Within r²SCAN, GaIr2Mg in P4/mmm is found to have a magnitude of e²qQ/h at the Ir site of 73.0 MHz and a max. NQR freq. (Ir) of 37.1 MHz.
Within r2SCAN+rVV10, AuKTe3Zr in P21/m is found to have a magnitude of e²qQ/h at the Au site of 72.7 MHz and a max. NQR freq. (Au) of 37.9 MHz.
Within r²SCAN, BaAu2Sn4 in P42/mnm is found to have a magnitude of e²qQ/h at the Au site of 71.6 MHz and a max. NQR freq. (Au) of 36.4 MHz.
Na2HgF4 in I41/amd was studied in r²SCAN, where its magnitude of e²qQ/h at the Hg site equals 257 MHz and its max. NQR freq. (Hg) equals 128 MHz.
IrPt2Ti in P4/mmm was studied in r²SCAN, where its magnitude of e²qQ/h at the Ir site equals 118 MHz, its max. NQR freq. (Ir) equals 59.1 MHz, its main component Vzz of the EFG tensor at Pt equals 5.22 ×10²¹ V/m² and its EFG asymmetry (Pt) equals 0.41.
F6LiOs in R-3 was studied in r²SCAN, where its magnitude of e²qQ/h at the Os site equals 19.5 MHz and its max. NQR freq. (Os) equals 9.78 MHz.
Within r²SCAN, AuLaZn3 in Cmcm is found to have a magnitude of e²qQ/h at the Au site of 187 MHz and a max. NQR freq. (Au) of 96.1 MHz.
Within r²SCAN, GdOs2CP in Cmcm is found to have a magnitude of e²qQ/h at the Os site of 165 MHz, a max. NQR freq. (Os) of 84.4 MHz, a main component Vzz of the EFG tensor at P of -0.48 ×10²¹ V/m² and an EFG asymmetry (P) of 0.84.
Ca2LaPt in Cmcm was studied in r²SCAN, where its magnitude of e²qQ/h at the La site equals 19.8 MHz, its max. NQR freq. (La) equals 4.25 MHz, its main component Vzz of the EFG tensor at Pt equals -31.1 ×10²¹ V/m² and its EFG asymmetry (Pt) equals 0.47.
Within r²SCAN, SrLa3Ir in Imma is found to have a magnitude of e²qQ/h at the Ir site of 350 MHz and a max. NQR freq. (Ir) of 175 MHz.
Within r²SCAN, NiIr4ZnGa2 in P4/mmm is found to have a magnitude of e²qQ/h at the Ir site of 37.3 MHz and a max. NQR freq. (Ir) of 18.8 MHz.
HgAu2Te2 in C2/m was studied in r2SCAN+rVV10, where its magnitude of e²qQ/h at the Au site equals 607 MHz and its max. NQR freq. (Au) equals 305 MHz.
Within r²SCAN, Au2Ba2Sr3 in C2/m is found to have a magnitude of e²qQ/h at the Au site of 125 MHz and a max. NQR freq. (Au) of 66.2 MHz.
AuPt3Sb4Sr2 in P-4m2 was studied in r²SCAN, where its magnitude of e²qQ/h at the Au site equals 110 MHz and its max. NQR freq. (Au) equals 54.9 MHz.
Ga3IrLa3Pt2 in P-62m was studied in r²SCAN, where its magnitude of e²qQ/h at the Ir site equals 411 MHz, its max. NQR freq. (Ir) equals 206 MHz, its main component Vzz of the EFG tensor at Pt equals 32.0 ×10²¹ V/m² and its EFG asymmetry (Pt) equals 0.00.
Within r²SCAN, IrMg2Sn in P63/mmc is found to have a magnitude of e²qQ/h at the Ir site of 114 MHz and a max. NQR freq. (Ir) of 56.8 MHz.
Within r²SCAN, Ca2CoGe4Pt3 in P-4m2 is found to have a magnitude of e²qQ/h at the Co site of 23.7 MHz and a max. NQR freq. (Co) of 5.08 MHz.
Within r²SCAN, Sc5Pd2Au in I4/mcm is found to have a magnitude of e²qQ/h at the Au site of 158 MHz and a max. NQR freq. (Au) of 79.0 MHz.
Within r²SCAN, LaIr2B2C in I4/mmm is found to have a magnitude of e²qQ/h at the Ir site of 717 MHz, a max. NQR freq. (Ir) of 359 MHz, a main component Vzz of the EFG tensor at B of -1.25 ×10²¹ V/m², a magnitude of e²qQ/h at the B site of 1.23 MHz and a max. NQR freq. (B) of 0.614 MHz.
Within r²SCAN, IrLa2Rh3Si4 in P-4m2 is found to have a magnitude of e²qQ/h at the Ir site of 145 MHz and a max. NQR freq. (Ir) of 72.6 MHz.
BaGaIr in P63/mmc was studied in r²SCAN, where its magnitude of e²qQ/h at the Ir site equals 275 MHz and its max. NQR freq. (Ir) equals 138 MHz.
Au3Cu3Ga2 in R32 was studied in r²SCAN, where its magnitude of e²qQ/h at the Au site equals 257 MHz and its max. NQR freq. (Au) equals 130 MHz.
Within r2SCAN+rVV10, Au2PaRb2Te4 in C2/m is found to have a magnitude of e²qQ/h at the Au site of 540 MHz and a max. NQR freq. (Au) of 274 MHz.
AuKPuSe3 in Cmcm was studied in r2SCAN+rVV10, where its magnitude of e²qQ/h at the Au site equals 165 MHz and its max. NQR freq. (Au) equals 83.4 MHz.